First-principles data

SrMgPt$_{2}$Zn$_{2}$ (P$\bar{3}$m1) by r2SCAN → formation energy -0.74 eV/atom
C$_{2}$H$_{6}$O$_{6}$S$_{2}$Zn (Cc) by r²SCAN+rVV10 → electrons per atom (filled shells, O 2p) 4.8, band centre from the valence band top (filled shells, O 2p) -4.07 eV, electrons per atom (filled shells, S 3p) 2.4, band centre from the valence band top (filled shells, S 3p) -4.92 eV
Ni2Pt8Ge (C2/m) by r2SCAN → site moments (Ni) 1.10 μB
Ti2Fe2Rh2InAl (P-4m2) by r2SCAN → largest spin moment within a sphere 2.50 μB, mean spin splitting in the top 1 eV of filled states 0.111 eV, mean spin splitting in the bottom 1 eV of empty states 0.11 eV, largest spin polarisation of a current 29 %
GdRu2Si2 (I4/mmm) by r2SCAN → interband ε2 (0.5 eV) 28, interband ε2 (0.75 eV) 26, interband ε2 (1 eV) 19, interband ε2 (1.25 eV) 14, interband ε2 (1.5 eV) 10, interband ε2 (2 eV) 15
stannous sulfide (SnS) (P3m1) by r²SCAN+rVV10 → hole mass (in the ab plane) 1.8 m_e, hole mass (along c) 0.20 m_e [measured: SnS (orthorhombic, Pnma): hole mass 0.2 m_e (single crystal, in the basal plane, infrared free-carrier reflection), hole mass 0.95 m_e (density-of-states)]
PtSe$_{2}$O$_{5}$ (C2/c) by r²SCAN+rVV10 shifted to the HSE06 gap → refractive index at 589 nm (nearly perpendicular to the bc plane) 2.13, refractive index at 589 nm (along b) 2.17, refractive index at 589 nm (at 5° from c) 2.31
Sr2MnGaO5 (Ima2) by GW (G₀W₀@r²SCAN) → calculated band gap 2.79 eV